DFT results

Crystal, Space group, Theory, Remark, Enthalpy of mixing ΔH_mix from the Pbam end members Ta2O5 and Nb2O5 [meV per atom]
TaNbO5, Pmc21, rSCAN, doubtful: it includes the strain energy of another functional's geometry, 0.714